Formula; Case; Theory; Remark; Result
amorphous InGaZnO4 of low density (5.53 g/cm³); In atom (bonded to 5 O at 2.03 to 2.27 Å), defect-free, quenched sample 5; r²SCAN with semicore states; "such values missed their lab check, which had only other elements; a learned potential made the glass"; quadrupole coupling constant C_Q of ¹¹⁵In -265 MHz
amorphous indium gallium zinc oxide with an atomic ratio of In:Ga:Zn = 3:1:1; "In atom (bonded to 5 O; to 6 O without the defect; 2.64 Å from the defect) at an O vacancy (charge 0; the missing O was bonded to 3 In and 1 Ga; nearest metals In at 2.1 Å, In at 2.1 Å, Ga at 2.2 Å, In at 2.4 Å and In at 2.6 Å)"; DFT (r2SCAN); "such values missed their lab check, which had only other elements; a learned potential made the glass; it may ionize in a larger cell"; "quadrupole coupling constant C_Q of ¹¹⁵In -142 MHz; quadrupolar asymmetry parameter η_Q 0.82"
amorphous indium gallium zinc oxide with an atomic ratio of In:Ga:Zn = 4:2:3; "In atom (bonded to 5 O and 1 H; to 5 O without the defect; 2.14 Å from the defect) at interstitial H (charge -1; as H on metal; nearest metals In at 1.8 Å, In at 2.1 Å, Zn at 2.5 Å, Ga at 2.5 Å and Zn at 3.2 Å)"; DFT (r2SCAN); "such values missed their lab check, which had only other elements; a learned potential made the glass; usually not the lowest form at this charge; the sign means little, as η is near 1"; "quadrupole coupling constant C_Q of ¹¹⁵In -261 MHz; quadrupolar asymmetry parameter η_Q 0.98"
amorphous In-Zn oxide (In:Zn = 2:1); "In atom (bonded to 5 O; 2.97 Å from the defect) at interstitial H (charge -1; as H on metal; nearest metals In at 1.9 Å, In at 1.9 Å, In at 3.0 Å, In at 3.1 Å and In at 3.4 Å)"; LAK on r²SCAN geometries; "such values missed their lab check, which had only other elements; a learned potential made the glass; the structure isn't a minimum in HSE06; usually not the lowest form at this charge; the sign means little, as η is near 1"; quadrupole coupling constant C_Q of ¹¹⁵In -141 MHz
amorphous indium gallium zinc oxide with an atomic ratio of In:Ga:Zn = 2:1:1; "In atom (bonded to 5 O; 3.55 Å from the defect) at an O vacancy holding one H (charge -1; as H on metal; the missing O was bonded to 3 In and 1 Zn; nearest metals Ga at 1.6 Å, In at 1.7 Å, In at 2.4 Å, Zn at 3.0 Å and In at 3.6 Å)"; DFT (r2SCAN); "such values missed their lab check, which had only other elements; a learned potential made the glass; metals trap two of the electrons, and in HSE06 such forms are almost never as stable as charge +1"; "quadrupole coupling constant C_Q of ¹¹⁵In -134 MHz; quadrupolar asymmetry parameter η_Q 0.74"
amorphous In-Zn-O with In:Zn = 5:1; "In atom (bonded to 6 O; 3.90 Å from the defect) at an O vacancy holding two H (charge +2; as one H on metal and a hydroxyl; the missing O was bonded to 4 In and 1 Zn; nearest metals Zn at 2.0 Å, In at 2.3 Å, In at 2.6 Å, In at 2.7 Å and In at 2.8 Å)"; HSE06 on r²SCAN geometries; "such values missed their lab check, which had only other elements; a learned potential made the glass"; quadrupole coupling constant C_Q of ¹¹⁵In -172 MHz